Calculated properties

Crystal & System & Functional & Remark & Apparent barrier (transition state vs. separated reactants) [eV] & Surface reaction barrier starting from the adsorbed state [eV] \\
\hline
a-SiO2 with a surface OH coverage of 4.1 per nm² & reaction O-[C3H9Si]* + MoCl5 → O-MoCl4* + [C3H9Si]Cl at a full inhibitor layer of (dimethylamino)trimethylsilane (bound by SiMe3(NMe2) + H* → SiC3H9* + C2H7N; 2.8 per nm²), less one molecule per cell,, A = 1.45 nm² per cell & optB88-vdW//r²SCAN+rVV10 & not checked against measurements; an unconfirmed saddle; one patch of a glass that a learned potential made; the slab has a lower form & 0.98 & 1.84 \\